{"compound": "the reaction Rh(cod)(Cp)* + O* → Rh(Cp)* + cyclo[CH(O)CH2CH2CHCHCH2CH2CH]* on Rh(211) precovered with 7.9 O per nm²", "system": "1.78 nm² cell, cod: 1,5-cyclooctadiene", "method": "harmonic transition-state theory on rev-vdW-DF2", "remark": "this method missed its lab check on clean surfaces' barriers; the surface itself rearranges; the layer rearranges into a higher form than its reference, and a lower one may exist; an adsorbate's ring lies on the surface, and has nearly left its metal; the barrier may be too high, as the path starts above the reactants' lowest state; the barrier may be too low, as DFT didn't follow the whole path; DFT didn't follow the whole path; may be too fast, as any rise to the separated fragments isn't counted", "log10 of the forward rate constant in s⁻¹ (200 °C, per site at unit coverages)": -2.7, "log10 of the forward rate constant in s⁻¹ (300 °C, per site at unit coverages)": 0.3, "log10 of the forward rate constant in s⁻¹ (400 °C, per site at unit coverages)": 2.4}